Computed values

1. LaRhGe (I41md, #109), temperature: 300: self-consistent phonons (a learned potential corrected by PBEsol, on DFT's structure as the potential relaxed it when warm) lowest static frequency in the superlattice at 300 K by SCPH in a potential corrected to PBEsol 16 cm⁻¹, static frequency of the softest mode that doubles the cell at 300 K by SCPH in a potential corrected to PBEsol 26 cm⁻¹, static frequency of the lowest optical mode at Γ at 300 K by SCPH in a potential corrected to PBEsol 39 cm⁻¹, anharmonicity σ at 300 K by SCPH in a potential corrected to PBEsol 0.28, volume at 300 K by SCPH in a potential corrected to PBEsol 22.06 Å³ per atom, vibrational free energy at 300 K by SCPH in a potential corrected to PBEsol -52.6 meV per atom